* AlV2Ti2N3 (P6_3mc), at 8 GPa: GFN1-xTB (tight binding) atomic volume 9.0 Å³/atom
* Mo3ReS8 (Pmm2), -1.5% uniaxial strain along [100]: GFN1-xTB (tight binding) (remark: doubtful: it relaxed to a cell whose proportions differ from the given one's by over 8%) atomic volume 17.6 Å³/atom